Calculated properties

thortveitite (Sc2Si2O7), (110) surface plane, 5.1 Å film; rigid-ion Morse (force field); surface formation energy 1.2 J m⁻²
HfTi3N2 in Amm2, (010) surface, 7.0 Å film; PBE (remark: doubtful: it includes the strain energy of another functional's geometry); surface formation energy 2.3 J m⁻²
wilkmanite (Ni3Se4) in C2/m, (001) surface, 5.3 Å film; PW91; surface formation energy 0.7 J m⁻²
ilmenite-type ZnTiO3 in R-3, (0001) surface, 18.4 Å film; PBEsol; surface formation energy 0.6 J m⁻²
Ge3SSeTe in #156, (11-20) surface plane, 9.9 Å film; PBE (remark: doubtful: it includes the strain energy of another functional's geometry); surface formation energy 0.2 J m⁻²
CoCuSi4 in #166, (11-20) surface plane, 3.9 Å film; PBE (remark: doubtful: it includes the strain energy of another functional's geometry); surface formation energy 1.2 J m⁻²
In2AsSb in R3m, (11-20) surface, 8.9 Å film; PBE+D3(BJ) (remark: doubtful: it includes the strain energy of another functional's geometry); surface formation energy 0.5 J m⁻²
CaZrO3 in #156, (11-20) surface plane, 7.1 Å film; LDA; surface formation energy 1.2 J m⁻²